Mg₄TeSeS₁₀ (P1̄) was studied in PET-OMat-S (machine-learned potential) (remark: doubtful: the cell and its end members may not have kept one structure), where its energy of mixing ΔE$_{mix}$ (reference states: Mg$_2$TeS$_5$ and Mg$_2$SeS$_5$, both in space group C2/c) equals 0.253 meV atom⁻¹.